tetragonal Te3SeO12 (P4/m), under 5 GPa pressure / PBEsol / calculated bandgap 0.00 eV
trigonal VSnS4 (P3m1) / LDA / largest single-site spin moment (m_max) 1.014 μB
Pb4GeSe3Te2 (Cm), on the lattice of Pb4SnSe3Te2 / PW91 / directionally averaged hole effective mass (harmonic mean) 0.202 m_e
Si7C4Ge3 (Imm2), -3.6% biaxial strain in the (001) plane / PBEsol / density of electronic states g(E) within roughly 0.4 eV on either side of the Fermi level 0.174 states/eV per atom / half-trace of the in-plane stress tensor (compression negative) -7.938 GPa